DFT results

compound & functional & shortest bond from adsorbate Ta to surface N [Å] & shortest bond from adsorbate Ta to surface Ta [Å] & shortest bond from adsorbate F to surface Ta [Å] & shortest bond from adsorbate N to surface Ta [Å] & longest Ta-F bond length within the adsorbate [Å] & Ta-N bond length within the adsorbate [Å] \\
\hline
Ta(NH₂)F₃ adsorbed on the N termination of epsilon-TaN(101̄1) & rev-vdW-DF2 & 2.13 & 2.76 & 2.10 & 2.19 & 2.14 & 2.15 \\